Within PBE0@PBE, substitutional P on the S site (next to 1 Ca and 3 Cd) in CdHgCa2S4 (P3m1) (1 in every 16 substituted) (remark: doubtful) is found to have a calculated widest gap near the Fermi level of 1.842 eV.